Compound, Space group, Functional, Calculated band gap [eV]
monazite-type CaSO4, P21/c, HSE, 8.2